Q: What does r2SCAN+U give for Co2Na7RbO6 [C2/m]?
A: The electrons per atom (filled shells, Rb 4p) is 5.9, the band centre from the valence band top (filled shells, Rb 4p) is -11.82 eV, the electrons per atom (filled shells, Co 3d) is 7.2, the band centre from the valence band top (filled shells, Co 3d) is -3.06 eV, the electrons per atom (filled shells, O 2p) is 5.3 and the band centre from the valence band top (filled shells, O 2p) is -2.19 eV.

Q: What does DFT-r2SCAN give for Ca4MgIn3 [R-3m]?
A: The states at the Fermi level is 0.44 per eV per atom.

Task: estimate the r2SCAN+U result for KFeCO7P [P2_1].
Answer: electron mass (at 7° from a) 38 m_e

Task: estimate the DFT-r2SCAN result for Hf4GeSb7 [Pm].
Answer: states at the Fermi level 0.29 per eV per atom